* Sc2Pt3Si2 [Pbam], r2SCAN structure, axes c < a < b: PBEsol + Boltzmann transport with a constant mean free path (remark: not checked against measurements) orbital MR (B ⊥ I, Bλ = 100 T nm, three-axis average) 1.2 %, orbital MR (B ⊥ I, Bλ = 1000 T nm, three-axis average) 40 %, longitudinal Lorentz-force magnetoresistance Δρ/ρ_0 (three-axis mean, B × mean free path = 100 T nm) 0.23 %, longitudinal Lorentz-force magnetoresistance Δρ/ρ_0 (three-axis mean, B × mean free path = 1000 T nm) 7.6 %
* oxygen interstitial at the coincident-site interface joining RuAl(110) to the Si-terminated 3C-SiC(111) face, 1 solute per 1.64 nm², 13:20 surface unit cell match, twist angle 16.1°, SiC strain 0.8% and -1.3%: DFT (r2SCAN) (remark: not checked against measurements; an idealized interface, with no sites tried inside the SiC; includes a transfer of charge that parted faces wouldn't have) ΔE_FS of an interstitial solute, bulk RuAl site to SiC fracture surface (negative if bound) -3.01 eV
* CH₃CHC* → CH₂CHC* + H* on Ru/Si-terminated RuSi(110) with the CsCl structure: optB88-vdW//rev-vdW-DF2 (remark: the same calculation in rev-vdW-DF2 missed its lab check) forward activation barrier from the adsorbed reactant 1.46 eV
* O-adsorbed Cu(100) (θ = 1.0 O/nm², initially adsorbate-free surface), removal of one surface atom as CuO(g), surface area of 1.01 nm² per cell: rev-vdW-DF2//r²SCAN+rVV10 (remark: not checked against measurements; an upper bound) removal energy of the most easily removed site found, with surface species providing any ligands 5.72 eV
* amorphous In-Ga-Zn oxide (In:Ga:Zn = 2:2:1), O atom (bonded to 2 In and 1 Ga at 1.84 to 2.17 Å), defect-free, quenched sample 4: HSE06 on r²SCAN geometries (remark: such values missed their lab check; a learned potential made the glass) C_Q(¹⁷O) 4.59 MHz
* clean amorphous Al₂O₃ surface, surface Al atom (bonded to 3 O, and to S of the adsorbate; level with the adsorbate-free surface's top heavy atom) beside reacted H2S (split into SH (on Al) and H (on O)), coverage 0.90 × 10¹⁴ cm⁻²: HSE06 ΔSCF on r²SCAN+rVV10 geometries (remark: its lab check passed, but had no case like this; one small patch, and a learned potential made the glass; other products may be lower) Al 2p3/2 BE shift from the substrate signal -0.43 eV
* gaseous germanium tetrachloride (GeCl4), Ge atom (bonded to 4 Cl), one molecule in free space: RPBE ΔSCF on r²SCAN+rVV10 geometries (remark: a 3p hole stands in for the 3d one) Ge 3d5/2 core ionization energy (vacuum-level reference, calibrated using one measured peak) 39.22 eV, ΔE_B(Ge 3d5/2) relative to Ge bound to 4 H in GeH₄(g) 2.37 eV
* orthorhombic Pca2_1 Hf₀.₅Zr₀.₅O₂ with Y and Sc on 3.12% and 3.12% of the cation sites and compensating V_O on 1.56% of the O sites, stress-free, Hf₁₅Zr₁₅YScO₆₃ SQS supercell, one configuration: r²SCAN+rVV10 (remark: not checked against measurements) ⟨ε_∞⟩ 4.83
* wurtzite CoO(0001) with 5.7 bridging OH per nm² (a model of cobalt's native oxide), reaction O-H* + Mo(NMe2)4 → O-Mo(NMe2)3* + HNMe2 (Mo(NMe2)4 = tetrakis(dimethylamido)molybdenum), 1.40 nm² cell, gas at 10 Pa: transition-state theory on r²SCAN+rVV10 (remark: this method missed its lab check on sticking probabilities; a spin crossing wasn't calculated; an electron probably moves on adsorption; includes a rearrangement of the surface) log10 of the net rate per site in s⁻¹ at 150 °C, ignoring competing reactions 4.2, log10 of the net rate per site in s⁻¹ at 250 °C, ignoring competing reactions 4.1, log10 of the net rate per site in s⁻¹ at 350 °C, ignoring competing reactions 4.1, log10 of the net rate per site in s⁻¹ at 450 °C, ignoring competing reactions 4.1
* cubic Al₁₀V [Fd-3m]: r²SCAN+rVV10//rev-vdW-DF2 Δ_fH at T = 298 K within the harmonic approximation -0.092 eV per atom
* MoSi2 [I4/mmm], Co on Si's site: r²SCAN + defect scattering theory (remark: not checked against measurements; only the initial slope, as a whole at.% may add far less; may not be converged with the cell's size) orientationally averaged specific residual resistivity (dilute limit) 64.2 μΩ cm per at.%, Δρ_0,a/c in the dilute limit 64.2 μΩ cm per at.%, c-axis residual resistivity per atomic percent in the dilute limit 64.2 μΩ cm per at.%
* CH₃ on unpassivated, bare Mo(110), adsorbed without dissociation, 0.89/nm²: vdW-DF2 shortest interfacial C-Mo bond, adsorbate C to substrate Mo 2.36 Å
* orthorhombic Al₄NiY [Cmcm], cell edges ordered a < c < b: DFT (r2SCAN) a-axis lattice constant 4.041 Å, b 15.369 Å, c-axis lattice parameter 6.590 Å
* NaCl-type Al₀.₆₇Sc₀.₃₃N with Y substituting 8.33% of the cations, stress-free, Al₂₈Sc₁₆Y₄N₄₈ SQS supercell, one configuration: r²SCAN+rVV10 volume per cation site 19.89 Å³
* a bilayer of H-WSTe (Te-W-S from the bottom) on MoSe2 in AbA BaB stacking, sites lettered from the bottom, anions in capitals, strained to a common lattice: rev-vdW-DF2 (remark: not checked against measurements) dipole potential step (upper vacuum relative to lower vacuum) -1231.7 mV, ω_shear (rigid layers) 18.9 cm-1, rigid-layer breathing mode frequency 29.1 cm-1
* 2H-WS2 [P63/mmc], interstitial K: hybrid DFT (HSE06) d_NN(K–S) at q = +1 2.65 Å
* Ir(111) surface, no adsorbates or surface termination groups, reaction Ru(EtCp)2 → C14H17Ru* + H* (dissociative adsorption), A = 1.02 nm² per surface cell: r²SCAN+rVV10 (remark: this method missed its lab check on barriers; a lower path may exist; other bonds change too) energy barrier measured from the start of the path 0.75 eV, transition state energy with respect to the isolated reactants -0.61 eV, reverse barrier 0.65 eV, maximum uphill energy along the reaction pathway, from any state to any later one 0.75 eV
* adsorbed SiH₂Cl on Ni–Si-terminated NiSi(010) (lattice constants ordered b < a < c): r²SCAN+rVV10//rev-vdW-DF2 (remark: the same calculation in rev-vdW-DF2 missed its lab check; some starts fell apart, so it may be short-lived) formation energy relative to SiH₄(g), HCl(g) and H₂(g) -1.96 eV
* gaseous SiH2Me2, name: dimethylsilane: ωB97M-V without VV10//ωB97X-D3(BJ) total dipole moment 0.77 D
* reaction Rh(acac)(cod)* → Rh(cyclo[CH2CH2CHCHCH2CHCHCH])(acac)* + H* on Rh(111) precovered with 3.8 NH per nm², 1.57 nm² cell, acac: acetylacetonate, cod: 1,5-cyclooctadiene: rev-vdW-DF2 (remark: this method missed its lab check on clean surfaces' barriers; any barrier to entering the layer is left out) apparent activation barrier, referenced to the gas-phase reactant -1.03 eV
* diffusion of the pair of substitutional S and a vacancy on Ni sites along the Σ3 (111)[1-10] symmetric tilt grain boundary in CsCl-type NiAl: RPBE (remark: not checked against measurements) energy change on moving the defect from bulk NiAl to the boundary (negative if energetically favourable) -1.52 eV
* Si0.5Ge0.5(100)-(2×1), with one H on each dimer atom, etch step (*Ge)2(*GeH)SiH + HF(g) → (*Ge)2SiHF + *GeH2 (HF breaking the Si-Ge dimer bond), at a site where one Si atom starts bonded to H at 1.49, Ge at 2.38, Ge at 2.39, Ge at 2.44 Å, 1.22 nm² cell: transition-state theory on r²SCAN+rVV10 (remark: this method missed its lab check on barriers; one random arrangement of the alloy) log10 of the gas-surface reaction rate per open site in s⁻¹ at 1 Torr and 25 °C, gas phase as the initial state -16.8, log10 of the gas-surface reaction rate per open site in s⁻¹ at 1 Torr and 250 °C, gas phase as the initial state -8.1, log10 of the gas-surface reaction rate per open site in s⁻¹ at 1 Torr and 600 °C, gas phase as the initial state -3.4, log10 of the rate constant (s⁻¹) from the adsorbed state at 25 °C -11.3, log10 of the rate constant (s⁻¹) from the adsorbed state at 250 °C -1.3
* S at the coincidence boundary between Ir (111) and TiN (001), most favorable segregation site, 1 solute per 1.02 nm², supercell with 16:11 surface cells, rotation angle 4.3°, in-plane strains in TiN of 3.6% and 0.3%: DFT (r2SCAN) (remark: an idealized interface, with no sites tried inside the TiN) distance between the sulfur solute and its closest iridium neighbor 2.30 Å, distance between the sulfur solute and its closest titanium neighbor 2.59 Å, distance between the sulfur solute and its closest nitrogen neighbor 2.82 Å, q_Bader of the S solute -0.38 e, atomic volume of the S solute (Voronoi) 14.7 Å³
* monoclinic hafnia, iridium substitutional on hafnium (Ir_Hf), net magnetization 1 μB (q = -4), 0 μB (q = -5), metastable geometry for q = -5: HISS (remark: one charge is never the lowest (negative U); an unsure charge correction; the host also self-traps holes; such values missed their lab check) vertical transition energy for radiative hole capture, initial charge state -5 4.69 eV